Computed values

amorphous InGaZnO4, O atom (bonded to 2 In, 1 Ga and 1 Zn; 3.22 Å from the defect) at an O vacancy with one H 2.4 Å away (charge -1; as H on metal; the missing O was bonded to 3 In and 1 Ga; the metals nearest to the vacant site are Ga at 1.4 Å, In at 1.9 Å, In at 2.1 Å, In at 2.5 Å and Ga at 3.4 Å) / HSE06 on r2SCAN geometries (remark: such values missed their lab check; a learned potential made the glass; it may ionize in a larger cell; metals trap two of the electrons, and in HSE06 such forms are almost never as stable as charge +1) / quadrupole coupling C_Q of ¹⁷O: 2.27 MHz
CuAu-I ordered In₀.₅Ga₀.₅As (space group P-4m2), Te-vacancy pair (TeAs–VAs), In and Ga in alternate (001) planes (the real alloy is mostly random), charge 0, atom: Te with 2 Ga at 2.70 Å and 2 In at 2.81 to 3.43 Å, part of the defect / PBEsol ΔSCF on r2SCAN geometries (remark: such values missed their lab check, which had only other elements; one k-point can split like atoms by about 0.3 eV) / core-level Te 3d binding-energy shift (relative to Te on As's site at charge +1): -0.52 eV
HfS₂(P-3m1):Br_S 5.56%, 1.7×10²¹ cm⁻³, bulk layered crystal, periodic array of neutral dopants, at the undoped r2SCAN+rVV10 lattice, no spin-orbit coupling / LAK on r2SCAN+rVV10 geometries (remark: the same calculation in HSE06 missed its lab check) / theoretical change in the band gap on doping (between the host-like band edges): 0.101 eV
SiCl₄* → SiCl₃* + Cl* over Si-terminated NbSi₂(10-12) in the presence of 3.3 N(CH₃)₂ per nm², 1.53 nm² cell / harmonic transition-state theory on optB88-vdW//rev-vdW-DF2 (remark: the same calculation in rev-vdW-DF2 missed its lab check on clean surfaces' barriers; the search may have missed a lower arrangement of the layer; may be too fast, as any rise to the separated fragments isn't counted) / log10 of the forward rate constant in s⁻¹ (200 °C): 2.5 / log10 of the forward rate constant in s⁻¹ (300 °C): 4.2 / log10 of the forward rate constant in s⁻¹ (400 °C): 5.3 / log10 of the reaction probability per collision from the gas (300 °C, if the layer doesn't block it): -6.4